Computed values

crystal	system	method	remark	ionization energy [eV]
BSe	sheet, two layers, parallel, Se over Se	rVV10	-	5.68
PbAt2	two-dimensional (2D) nanosheet, two stacked monolayers, same orientation, astatine above deeper-lying astatine	r²SCAN+rVV10+SOC	-	5.22
PbZnSeTe	two-dimensional (2D) nanosheet, bilayer, 180° twist, Se on top of Zn	rVV10	doubtful	5.35
ordered AgBr0.5I0.5	two-dimensional (2D) nanosheet, bilayer, 180° twist, I on top of Ag	r²SCAN+D3(BJ)	doubtful	6.33